Calculated properties

| Formula | Space group | System | Method | Magnetization M [μB/atom] |
|---|---|---|---|---|
| RuCo2(100) slab | C2/m, no. 12 | 9.0 Å film | r2SCAN | 1.3 |